Zr2Sn3Se10 (C2/m) by HSE06+D3 -> calculated energy gap 1.24 eV
Mg₂Cd₂HgSeTe₄ (C2) by r2SCAN -> calculated energy gap 1.45 eV
LaMn₂SiN(100) (Cmcm), d_slab = 5.7 Å by PBEsol (remark: not the ground state) -> calculated energy gap 0.00 eV
WPd₃, (100) thin film, thickness ≈ 9 Å, indexed as {0001} in the underlying hexagonal cell, Pt substituted for the outermost Pd by HSE06 -> calculated energy gap 0.00 eV
ordered Mg₀.₂₅Hg₀.₇₅Te (R3m) by r2SCAN (remark: doubtful: the gap is so narrow that the bands may be crossed or inverted) -> calculated energy gap 0.03 eV
TaNb2Si2Ge4 (P1) by PBEsol -> calculated energy gap 0.00 eV
CoNi₄Cu(101) (P4/mmm), d_slab = 4.8 Å by HSE06 -> calculated energy gap 0.00 eV
Mg₅Zn₄Al₄(101) (I4/m), d_slab = 11.3 Å by HSE06 -> calculated energy gap 0.00 eV
Co₃Cu (R-3m) by HISS -> calculated energy gap 0.00 eV
antimonselite (antimony selenide), isolated sheet, 1 layer thick by r2SCAN+rVV10 -> calculated energy gap 1.03 eV; vs experimental value: bulk Sb2Se3 (orthorhombic, Pnma): band gap 1.2 eV
Pd2AuBi, (110) film, about 9 Å thick by HSE12s -> calculated energy gap 0.00 eV
HgZn₃STe₃(11-20) (P3m1), d_slab = 10.6 Å by PBEsol -> calculated energy gap 1.14 eV
BaCoTe₂O₈ (C2/m) by PBEsol -> calculated energy gap 0.00 eV
Li₃SmBi₂ (P-3m1) by HSE06 -> calculated energy gap 0.00 eV
HfZrCu₃ (Cmcm) by HSE06 -> calculated energy gap 0.00 eV
Mo₃Ru₂Ni(11-20) (P-6m2), d_slab = 5.4 Å by HISS -> calculated energy gap 0.00 eV
Al₂Si₂O₇, (010) thin film, approximately 12 Å thick, indexed in the ordered unit cell, with In on the outermost Al sites by HSEsol -> calculated energy gap 4.36 eV
Fe₃Pt₄Ni₂(001) (C2/m), d_slab = 7.6 Å by HSE12s -> calculated energy gap 0.00 eV
WReS₂Te₂ (Cm) by vdW-DF-cx -> calculated energy gap 0.00 eV
Cu₂P (P4/nmm) by mBEEF -> calculated energy gap 0.00 eV
Li₂InSbSe₄ (I-4m2) by BEEF-vdW -> calculated energy gap 0.00 eV
LaRhNP(100) (P4/nmm), d_slab = 3.9 Å by HSE06 -> calculated energy gap 0.38 eV
Bi₅SbSe₃Te₆ (Cm) by HSE12 -> calculated energy gap 0.81 eV
SrCa2Cu3O6 (C2/m) by GAM -> calculated energy gap 0.00 eV